Calculated properties

Q: What does vdW-DF-C09 give for monoclinic Pb2Sn2Te3Se in Cm (remark: doubtful: it includes the strain energy of another functional's geometry)?
A: The mixing energy relative to PbSnSe2 and PbSnTe2 in the P21/m structure is 45.66 meV/atom.